Calculations on ZrPd<sub>2</sub>Ga [#225] with HSE06 hybrid DFT yield an average DOS within approximately ±0.2 eV of the Fermi level of 0.486 states/eV per atom and a Fermi velocity averaged over the Fermi surface of 5.395 10⁵ m/s. With r2SCAN meta-GGA, we obtain for rutile-type WO<sub>2</sub> (at 1.5 GPa) an average DOS within approximately ±0.2 eV of the Fermi level of 0.293 states/eV per atom. With LDA+SOC, we obtain for VCo [P4/nmm] an average DOS within approximately ±0.2 eV of the Fermi level of 1.275 states/eV per atom, a largest atomic spin magnetic moment of 0.806 μB and a max. abs. orbital moment on a single atom of 0.048 μB. With TM, we obtain for W<sub>2</sub>Co<sub>3</sub>Al [#123] an average DOS within approximately ±0.2 eV of the Fermi level of 0.448 states/eV per atom. Calculations on PbSnTe<sub>2</sub> [#38] with r2SCAN+SOC yield an average DOS within approximately ±0.2 eV of the Fermi level of 0.026 states/eV per atom. With DFT-LDA, we obtain for Cu<sub>3</sub>AsSe<sub>4</sub> [#215] an average DOS within approximately ±0.2 eV of the Fermi level of 0.383 states/eV per atom. With HSE06 hybrid DFT, we obtain for In<sub>4</sub>GaPSb<sub>4</sub> [#160] an average DOS within approximately ±0.2 eV of the Fermi level of 0.045 states/eV per atom. Calculations on ScPtAuCu [Pmmm] with LAK yield an average DOS within approximately ±0.2 eV of the Fermi level of 0.634 states/eV per atom and a Fermi velocity averaged over the Fermi surface of 4.141 10⁵ m/s. With DFT (PBEsol), we obtain for Hf<sub>6</sub>InGaN [#156] an average DOS within approximately ±0.2 eV of the Fermi level of 0.956 states/eV per atom. Calculations on C15 TiCr<sub>2</sub> (+2.4% uniaxial strain along [111], other dimensions held) with r2SCAN meta-GGA (remark: doubtful: the k-mesh, or the interpolation on it, may be too coarse) yield an average DOS within approximately ±0.2 eV of the Fermi level of 0.507 states/eV per atom. Calculations on BaNi<sub>3</sub>O<sub>4</sub> [#65] with r2SCAN meta-GGA (remark: not the ground state) yield an average DOS within approximately ±0.2 eV of the Fermi level of 0.445 states/eV per atom, a spin polarization P close to the Fermi level of -99.48 % and a largest atomic spin magnetic moment of 1.169 μB. Calculations on Ta<sub>5</sub>W<sub>4</sub>Mo [#123] with TASK yield an average DOS within approximately ±0.2 eV of the Fermi level of 0.672 states/eV per atom. With DFT (PBEsol), we obtain for FeCo<sub>2</sub>Ga [#225] an average DOS within approximately ±0.2 eV of the Fermi level of 0.290 states/eV per atom, a Fermi velocity averaged over the Fermi surface of 5.893 10⁵ m/s, a spin polarization P close to the Fermi level of 47.98 %, a largest atomic spin magnetic moment of 2.720 μB, a magneto-crystalline anisotropy energy per atom (positive values indicate an easy axis) of 0.000 meV per atom and an E<sub>MCA</sub>/V (easy axis positive) of 0.000 MJ/m³. With TASK, we obtain for V2Se [P4/nmm] (+1.6% uniaxial strain along [001]) an average DOS within approximately ±0.2 eV of the Fermi level of 0.704 states/eV per atom. Calculations on NaCl-type GaTe (-0.5% uniaxial strain along [110]) with LAK yield an average DOS within approximately ±0.2 eV of the Fermi level of 0.418 states/eV per atom, a Fermi velocity averaged over the Fermi surface of 10.89 10⁵ m/s, a ΔE vs. the undeformed cell of 0.084 meV per atom and a uniaxial stress (+ tensile, − compressive) of -0.377 GPa. With r2SCAN meta-GGA, we obtain for HfIrAg [#63] (on the lattice of HfIrCu) an average DOS within approximately ±0.2 eV of the Fermi level of 0.376 states/eV per atom, a VRH shear modulus G of 81.29 GPa, a polycrystalline Young's modulus (Hill) of 221.2 GPa, a polycrystalline Poisson's ratio ν (Hill average) of 0.360, a longitudinal wave velocity of the polycrystalline aggregate of 4.752 km/s and a transverse wave speed c<sub>T</sub> in a polycrystalline solid of 2.220 km/s.